DFT results

| formula | symmetry | functional | result |
|---|---|---|---|
| Ca2Ru2Ga | Immm | r2SCAN | interband ε$_{2}$ at 0.5 eV 21; interband ε$_{2}$ at 0.75 eV 17; interband ε$_{2}$ at 1 eV 19; interband ε$_{2}$ at 1.25 eV 18; interband ε$_{2}$ at 1.5 eV 19; interband ε$_{2}$ at 2 eV 18 |
| Mg$_{4}$Pd$_{15}$Sn | No. 123 | r2SCAN | interband ε$_{2}$ at 0.5 eV 126; interband ε$_{2}$ at 0.75 eV 56; interband ε$_{2}$ at 1 eV 34; interband ε$_{2}$ at 1.25 eV 22; interband ε$_{2}$ at 1.5 eV 20; interband ε$_{2}$ at 2 eV 19 |
| La$_{4}$NiAg$_{3}$ | No. 123 | r2SCAN | interband ε$_{2}$ at 3 eV 9.8; interband ε$_{2}$ at 5 eV 5.9 |
| RuIrZnSn | No. 216 | r2SCAN | interband ε$_{2}$ at 3 eV 9.0; interband ε$_{2}$ at 5 eV 5.7 |
| BaPdAgIn | R3m | r2SCAN | interband ε$_{2}$ at 0.5 eV 67; interband ε$_{2}$ at 0.75 eV 32; interband ε$_{2}$ at 1 eV 16; interband ε$_{2}$ at 1.25 eV 10; interband ε$_{2}$ at 1.5 eV 7.1; interband ε$_{2}$ at 2 eV 6.1 |
| AgSb$_{2}$ | No. 164 | r2SCAN+rVV10 | interband ε$_{2}$ at 3 eV 10; interband ε$_{2}$ at 5 eV 2.9 |
| RhCu$_{2}$Au | No. 123 | r2SCAN | interband ε$_{2}$ at 3 eV 11; interband ε$_{2}$ at 5 eV 5.2 |
| Pd$_{5}$Pt$_{5}$Cu$_{2}$ | No. 12 | r2SCAN | interband ε$_{2}$ at 0.5 eV 155; interband ε$_{2}$ at 0.75 eV 90; interband ε$_{2}$ at 1 eV 63; interband ε$_{2}$ at 1.25 eV 42; interband ε$_{2}$ at 1.5 eV 31; interband ε$_{2}$ at 2 eV 20 |
| Nb$_{3}$Ru$_{2}$Au | No. 123 | r2SCAN | interband ε$_{2}$ at 3 eV 24; interband ε$_{2}$ at 5 eV 12 |
| TiTaGaC | No. 186 | r2SCAN | interband ε$_{2}$ at 0.5 eV 26; interband ε$_{2}$ at 0.75 eV 30; interband ε$_{2}$ at 1 eV 28; interband ε$_{2}$ at 1.25 eV 28; interband ε$_{2}$ at 1.5 eV 21; interband ε$_{2}$ at 2 eV 18 |
| LiRh$_{4}$In$_{3}$ | No. 139 | r2SCAN | interband ε$_{2}$ at 3 eV 10; interband ε$_{2}$ at 5 eV 4.9 |
| Ba$_{2}$GaSn$_{3}$ | No. 8 | r2SCAN | interband ε$_{2}$ at 0.5 eV 16; interband ε$_{2}$ at 0.75 eV 9.3; interband ε$_{2}$ at 1 eV 8.9; interband ε$_{2}$ at 1.25 eV 9.9; interband ε$_{2}$ at 1.5 eV 12; interband ε$_{2}$ at 2 eV 15 |
| Pd8ZnIn2 | C2/m | r2SCAN | interband ε$_{2}$ at 3 eV 10; interband ε$_{2}$ at 5 eV 5.7 |
| TbScGe | No. 139 | r2SCAN | interband ε$_{2}$ at 3 eV 10; interband ε$_{2}$ at 5 eV 9.3 |
| Pd$_{2}$AuBi$_{2}$ | No. 12 | r2SCAN | interband ε$_{2}$ at 3 eV 15; interband ε$_{2}$ at 5 eV 6.4 |
| Pt$_{6}$TlSn | No. 123 | r2SCAN | interband ε$_{2}$ at 0.5 eV 15; interband ε$_{2}$ at 0.75 eV 30; interband ε$_{2}$ at 1 eV 35; interband ε$_{2}$ at 1.25 eV 30; interband ε$_{2}$ at 1.5 eV 44; interband ε$_{2}$ at 2 eV 42 |
| Sc2CuB6 | Pbam | r2SCAN | interband ε$_{2}$ at 0.5 eV 51; interband ε$_{2}$ at 0.75 eV 38; interband ε$_{2}$ at 1 eV 24; interband ε$_{2}$ at 1.25 eV 17; interband ε$_{2}$ at 1.5 eV 15; interband ε$_{2}$ at 2 eV 13 |
| Ag2Au6Sn | C2/m | r2SCAN | interband ε$_{2}$ at 0.5 eV 99; interband ε$_{2}$ at 0.75 eV 62; interband ε$_{2}$ at 1 eV 40; interband ε$_{2}$ at 1.25 eV 28; interband ε$_{2}$ at 1.5 eV 21; interband ε$_{2}$ at 2 eV 12 |
| YMnAl | Imma | r2SCAN | interband ε$_{2}$ at 0.5 eV 50; interband ε$_{2}$ at 0.75 eV 35; interband ε$_{2}$ at 1 eV 31; interband ε$_{2}$ at 1.25 eV 26; interband ε$_{2}$ at 1.5 eV 24; interband ε$_{2}$ at 2 eV 16 |
| Sc$_{3}$Co$_{2}$ | No. 164 | r2SCAN | interband ε$_{2}$ at 0.5 eV 60; interband ε$_{2}$ at 0.75 eV 46; interband ε$_{2}$ at 1 eV 29; interband ε$_{2}$ at 1.25 eV 24; interband ε$_{2}$ at 1.5 eV 21; interband ε$_{2}$ at 2 eV 21 |
| Y2Ir5Zn5 | Pmmm | r2SCAN | interband ε$_{2}$ at 3 eV 10; interband ε$_{2}$ at 5 eV 7.3 |
| CaY$_{2}$Al | No. 71 | r2SCAN | interband ε$_{2}$ at 3 eV 9.6; interband ε$_{2}$ at 5 eV 4.9 |
| Sc$_{3}$RuGa$_{2}$ | No. 123 | r2SCAN | interband ε$_{2}$ at 0.5 eV 19; interband ε$_{2}$ at 0.75 eV 12; interband ε$_{2}$ at 1 eV 14; interband ε$_{2}$ at 1.25 eV 20; interband ε$_{2}$ at 1.5 eV 31; interband ε$_{2}$ at 2 eV 28 |
| NbVW$_{2}$ | No. 71 | r2SCAN | interband ε$_{2}$ at 0.5 eV 71; interband ε$_{2}$ at 0.75 eV 35; interband ε$_{2}$ at 1 eV 27; interband ε$_{2}$ at 1.25 eV 27; interband ε$_{2}$ at 1.5 eV 28; interband ε$_{2}$ at 2 eV 24 |
| CaMgAg$_{6}$ | No. 25 | r2SCAN | interband ε$_{2}$ at 3 eV 2.7; interband ε$_{2}$ at 5 eV 4.1 |
| CaCu$_{2}$Ga$_{3}$ | No. 191 | r2SCAN | interband ε$_{2}$ at 0.5 eV 32; interband ε$_{2}$ at 0.75 eV 13; interband ε$_{2}$ at 1 eV 23; interband ε$_{2}$ at 1.25 eV 42; interband ε$_{2}$ at 1.5 eV 40; interband ε$_{2}$ at 2 eV 13 |
| Sc$_{2}$FeRh$_{5}$B$_{2}$ | No. 127 | r2SCAN | interband ε$_{2}$ at 0.5 eV 34; interband ε$_{2}$ at 0.75 eV 31; interband ε$_{2}$ at 1 eV 33; interband ε$_{2}$ at 1.25 eV 29; interband ε$_{2}$ at 1.5 eV 28; interband ε$_{2}$ at 2 eV 25 |
| La$_{2}$Pt$_{4}$In$_{3}$ | No. 64 | r2SCAN | interband ε$_{2}$ at 0.5 eV 81; interband ε$_{2}$ at 0.75 eV 55; interband ε$_{2}$ at 1 eV 45; interband ε$_{2}$ at 1.25 eV 30; interband ε$_{2}$ at 1.5 eV 22; interband ε$_{2}$ at 2 eV 15 |
| Sr$_{2}$Zn$_{4}$Ge$_{3}$Bi | No. 115 | r2SCAN | interband ε$_{2}$ at 3 eV 20; interband ε$_{2}$ at 5 eV 6.2 |
| LuNi$_{4}$Cd | No. 216 | r2SCAN | interband ε$_{2}$ at 0.5 eV 81; interband ε$_{2}$ at 0.75 eV 72; interband ε$_{2}$ at 1 eV 39; interband ε$_{2}$ at 1.25 eV 42; interband ε$_{2}$ at 1.5 eV 31; interband ε$_{2}$ at 2 eV 16 |
| Lu$_{3}$Ni$_{7}$B$_{2}$ | No. 194 | r2SCAN | interband ε$_{2}$ at 3 eV 12; interband ε$_{2}$ at 5 eV 7.5 |
| MgPd$_{6}$Al$_{8}$ | No. 148 | r2SCAN | interband ε$_{2}$ at 3 eV 7.8; interband ε$_{2}$ at 5 eV 6.8 |